Computed values

Q: What does rev-vdW-DF2 give for Al(CH3CH(CH2)CH3)2F adsorbed on the Al-terminated NiAl(100) surface (remark: this method missed its lab check; some starts fell apart, so it may be short-lived)?
A: The Ead (negative = bound) is -2.41 eV and the formation energy relative to Al(s), CH4(g), HF(g) and H2(g) is 1.39 eV.

Q: What does rev-vdW-DF2 give for WBr5 adsorbed on the silicon-terminated (112) face of tetragonal WSi2 already carrying 14.5 silicon adatoms per square nanometer (1.24 nm² cell) (remark: this method missed its lab check on clean surfaces; it may split as it lands; the search may have missed a lower arrangement of the layer)?
A: The Ead (negative = bound) is -3.26 eV and the change in adsorption energy relative to the clean surface (positive = weaker binding) is 0.16 eV.